DFT results

DFT (r2SCAN) predicts that NaGd2OsO6 (P21/c) has a sodium electric field gradient (V_zz) of -0.52 ×10²¹ V/m².

DFT (r2SCAN) gives monoclinic Ca2InIrO6 (P2_1/c, monoclinic) an iridium electric field gradient (V_zz) of 25.1 ×10²¹ V/m², an Ir quadrupolar asymmetry parameter η_Q of 0.33, an Ir quadrupolar coupling constant C_Q (absolute value) of 496 MHz and a max. NQR freq. (Ir) of 252 MHz.

DFT (r2SCAN) predicts that hexagonal Mg5Au3Zn (P6_3/mcm, hexagonal) has a gold electric field gradient (V_zz) of -9.05 ×10²¹ V/m², an Au quadrupolar asymmetry parameter η_Q of 0.94, an Au quadrupolar coupling constant C_Q (absolute value) of 120 MHz and a max. NQR freq. (Au) of 68.0 MHz.

DFT (r2SCAN) predicts that Zr2Pt2Au (P4/mbm) has a platinum electric field gradient (V_zz) of 25.6 ×10²¹ V/m² and a Pt quadrupolar asymmetry parameter η_Q of 0.12.

DFT (r2SCAN) gives orthorhombic CaAuGa2 (Cmcm, orthorhombic) a gold electric field gradient (V_zz) of -8.34 ×10²¹ V/m² and an Au quadrupolar asymmetry parameter η_Q of 0.43.

DFT (r2SCAN) gives tetragonal Sc2Pt2Bi (P4/mbm, tetragonal) a platinum electric field gradient (V_zz) of -17.9 ×10²¹ V/m² and a Pt quadrupolar asymmetry parameter η_Q of 0.39.

DFT (r2SCAN) gives orthorhombic NiAuF (Pmn2_1, orthorhombic) a gold electric field gradient (V_zz) of 23.5 ×10²¹ V/m² and an Au quadrupolar asymmetry parameter η_Q of 0.23.

DFT (r2SCAN) gives orthorhombic Y2RhAuIn4 (Amm2, orthorhombic) a gold electric field gradient (V_zz) of 13.6 ×10²¹ V/m², an Au quadrupolar asymmetry parameter η_Q of 0.41, an Au quadrupolar coupling constant C_Q (absolute value) of 180 MHz and a max. NQR freq. (Au) of 92.6 MHz.

DFT (r2SCAN) predicts that Na2Ag3OsO6 (C2/m) has an osmium electric field gradient (V_zz) of -28.9 ×10²¹ V/m² and an Os quadrupolar asymmetry parameter η_Q of 0.17.

r2SCAN+rVV10 gives HgAs2 (P-3m1) a mercury electric field gradient (V_zz) of -0.38 ×10²¹ V/m², a Hg quadrupolar asymmetry parameter η_Q of 0.00, a Hg quadrupolar coupling constant C_Q (absolute value) of 3.51 MHz and a max. NQR freq. (Hg) of 1.76 MHz.

DFT (r2SCAN) gives CaPd2Pt3 (P6/mmm) a palladium electric field gradient (V_zz) of -2.49 ×10²¹ V/m².

r2SCAN+U predicts that BaCuIrO5 (C2/c) has an iridium electric field gradient (V_zz) of 11.6 ×10²¹ V/m², an Ir quadrupolar asymmetry parameter η_Q of 0.47, an Ir quadrupolar coupling constant C_Q (absolute value) of 229 MHz and a max. NQR freq. (Ir) of 118 MHz.

DFT (r2SCAN) predicts that AuGeSi (Amm2) has a gold electric field gradient (V_zz) of 45.2 ×10²¹ V/m², an Au quadrupolar asymmetry parameter η_Q of 0.90, an Au quadrupolar coupling constant C_Q (absolute value) of 598 MHz and a max. NQR freq. (Au) of 337 MHz.

DFT (r2SCAN) gives tetragonal Mn2CoIr (I-4m2, tetragonal) an iridium electric field gradient (V_zz) of 5.19 ×10²¹ V/m² and an Ir quadrupolar asymmetry parameter η_Q of 0.00.

DFT (r2SCAN) predicts that tetragonal SrScHfPt2 (I-4m2, tetragonal) has a hafnium electric field gradient (V_zz) of 18.1 ×10²¹ V/m², a Hf quadrupolar coupling constant C_Q (absolute value) of 1475 MHz and a max. NQR freq. (Hf) of 316 MHz.

r2SCAN+rVV10 predicts that GaSnBiTe (R3m) has a gallium electric field gradient (V_zz) of -6.03 ×10²¹ V/m², a Ga quadrupolar coupling constant C_Q (absolute value) of 24.9 MHz, a max. NQR freq. (Ga) of 12.5 MHz, a tin electric field gradient (V_zz) of -3.84 ×10²¹ V/m², a bismuth electric field gradient (V_zz) of -5.34 ×10²¹ V/m² and a Bi quadrupolar coupling constant C_Q (absolute value) of 54.5 MHz.